a-InGaZnO4 (cooling rate 270 K/ps), O atom (bonded to 3 In and 1 Ga; 3.01 Å from the defect) at an O vacancy holding one H (charge -1; as H on metal; the missing O was bonded to 2 In and 1 Ga; nearest metals Zn at 1.5 Å, In at 1.9 Å, Zn at 2.1 Å, Zn at 2.6 Å and Ga at 3.0 Å) by HSE06 on r2SCAN geometries (remark: such values missed their lab check; a learned potential made the glass; metals trap two of the electrons, and in HSE06 such forms are almost never as stable as charge +1; includes a lasting rearrangement of the glass) => ¹⁷O quadrupolar coupling constant C_Q 2.15 MHz